Calculated properties

Compound; Space group; Functional; net magnetic moment μ [μB per atom]
monoclinic potassium nickel oxide (K3NiO3); C2/m; r2SCAN+rVV10; 0.00